Computed values

Formula & Space group & Case & Method & Remark & Result \\
\hline
zinc-blende aluminum arsenide & F$\bar{4}$3m & O–Si defect pair (O$_{\mathrm{As}}$–Si$_{\mathrm{Al}}$), in its lowest form at each charge & HSE06 & not checked against measurements & ΔE$_{f}$ (q = 0) at a hydrostatic volume change ΔV/V$_{0}$ = -1.5% -198 meV; ΔE$_{f}$ (q = 0) at a hydrostatic volume change ΔV/V$_{0}$ = +1.5% 187 meV; change in defect formation energy at +2% biaxial strain in the (001) plane, most favorable orientation, charge state 0 234 meV; E$_{form}$(ε = -1%) − E$_{form}$(ε = 0), uniaxial σ ∥ [110], q = 0, lowest-energy orientation -132 meV; E$_{form}$(ε = +1%) − E$_{form}$(ε = 0), uniaxial σ ∥ [110], q = 0, lowest-energy orientation -5 meV \\
AlCpCl2 adsorbed on Al/Cu-terminated θ-CuAl2(101) & - & - & rev-vdW-DF2 & - & d(Al_ads–Cu_surf), shortest 2.34 Å; nearest-neighbor distance from adsorbate Al to surface Al 2.94 Å; d(C_ads–Al_surf), shortest 2.31 Å; d(Cl_ads–Al_surf), shortest 2.48 Å; maximum C-C bond length within the adsorbate 1.45 Å; Al–C bond distance in the adsorbate 2.14 Å \\
gaseous MnCp(CO)(N2) & - & name: carbonyl(cyclopentadienyl)(dinitrogen)manganese & ωB97M-V//ωB97X-D3(BJ) & a ground state's spin is unsure & E(cation, optimized) − E(cation, neutral geometry) -0.50 eV \\
interstitial H near the interface of HfO2 on GaAs(110) & - & 0.0 Å into the GaAs from interface 2, the lower (110) face of GaAs against HfO2, bonded to 1 H at charge +1, bonded to 1 Hf at charge -1 & HSE06 & one site in one model & net spin moment, q = -1 0.00 μB; H–Hf bond length, the shortest bond of the H atom, in charge state -1 1.872 Å; IAO-based partial atomic charge on H at total charge -1 -0.27 e \\
OH-terminated amorphous SiO$_{2}$ (4.1 OH nm⁻²) & - & band of the symmetric Si-Cl stretch of Cl bonded to Si (the higher in wavenumber of 2 such; one mode per cell) at the reacting site after the step O-H* + Si2Cl6 → O-Si(SiCl3)Cl2* + HCl (SiCl3 = trichlorosilyl), 1.5 nm² cell & PBEsol & such values missed their lab check in r2SCAN+rVV10; one small patch, and a learned potential made the glass; the product may have lower forms; less sure, as it couples to atoms that were held & harmonic frequency 468 cm⁻¹ \\
amorphous Ga-Zn mixed oxide with a molar Ga-to-Zn ratio of 2:1 & - & O atom (neighbours Ga at 1.90 Å (which has 4 O), Ga at 1.91 Å (5 O), Ga at 1.94 Å (3 O); 3.02 Å from the defect) at an O vacancy holding one H (charge 0; as H on metal; the missing O was bonded to 2 Ga and 2 Zn; nearest metals Zn at 1.9 Å, Ga at 2.0 Å, Zn at 2.4 Å, Ga at 2.4 Å and Zn at 3.4 Å) & LAK on r2SCAN geometries & a learned potential made the glass; it may ionize in a larger cell; this form is never the stable one in HSE06 & site-projected s spin magnetisation (PAW sphere) 0.011 electrons; p component of the local spin magnetization in the PAW sphere 0.042 electrons \\
magnesium oxide & Fm$\bar{3}$m & Li on the Mg site, charge 0, spin 1/2, about C4v symmetry, nucleus: Mg with 6 O at 2.01 to 2.21 Å, 2.21 Å from the atom with the most spin & HSE06 & HSE06, which gave the structure, may spread the hole too far; the isotropic part lacks core polarization & isotropic HFCC of magnesium-25 6.26 MHz; anisotropic ²⁵Mg hyperfine coupling constant b (A∥ = a + 2b) -0.64 MHz \\
zinc-blende GaAs & F-43m & Ga on As's site next to a vacancy of As, charge 0, spin 1/2, about C1 symmetry, nucleus: As with 4 Ga at 2.40 to 2.51 Å, 3.8 Å from the atom with the most spin & PBEsol on HSE06 geometries & the isotropic part lacks core polarization; in a test radical the isotropic part was over 25% off the all-electron value & ⁷⁵As isotropic hyperfine coupling constant a$_{iso}$ 60.1 MHz; ⁷⁵As anisotropic HFCC (A∥ − A$_{iso}$)/2 17.9 MHz \\
anatase (titanium dioxide) & - & Co on the Ti site, charge 0, spin 1/2, about C2v symmetry, nucleus: Ti with 6 O at 1.94 to 1.96 Å, 3.74 Å from the atom with the most spin, mean of 2 alike & HSE06 & a lower, rearranged state exists & spin density integrated over the atom's Voronoi cell 0.004 electrons; l = 0 projected spin population in the atom's PAW sphere 0.001 electrons; integrated p spin density inside the atomic PAW sphere 0.001 electrons; atomic d spin population ρ$_{d}$ (PAW sphere) 0.003 electrons \\
monoclinic gallium oxide & - & S–O defect pair (S$_{\mathrm{O}}$–O$_{\mathrm{i}}$), charge 0, at a 3-fold site of O, Cs symmetry, local vibrational mode: the only one, shared by the defect's O and S & RPBE at r2SCAN's lattice & its lab check passed, but had no case like this & harmonic vibrational frequency 1013 cm⁻¹ \\
gaseous NbFCl3 & - & name: trichlorofluoroniobium & G0W0@ωB97X-D3(BJ)//ωB97X-D3(BJ) & not checked against measurements & vertical ionization energy from occupied level 1 (counted from the HOMO, degenerate levels as one) 8.3 eV; vertical ionization energy from occupied level 2 (counted from the HOMO, degenerate levels as one) 12.0 eV; vertical ionization energy from occupied level 3 (counted from the HOMO, degenerate levels as one) 12.4 eV; vertical ionization energy from occupied level 4 (counted from the HOMO, degenerate levels as one) 12.9 eV; vertical ionization energy from occupied level 5 (counted from the HOMO, degenerate levels as one) 13.2 eV; vertical ionization energy from occupied level 6 (counted from the HOMO, degenerate levels as one) 13.3 eV \\
HfN & Fm-3m & Ir migration by the vacancy mechanism, on Hf's site, paired with a vacancy of Hf & r²SCAN & this method missed its lab check & E$_{a}$ for diffusion at constant c$_{v}$ 2.76 eV \\